Calculated properties

cubic H6 Li1 Na1 Sr2 [#225] by r2SCAN shifted to the HSE06 gap => coefficient of direct absorption for 589 nm light 0.00 per μm, limiting efficiency of a 0.5-micrometre-thick solar cell based on the direct absorption spectrum 0.2 %
orthorhombic Al5 Cu5 Sc2 [#47] by r²SCAN => imaginary part of the interband dielectric function at 3 eV 17, imaginary part of the interband dielectric function at 5 eV 7.5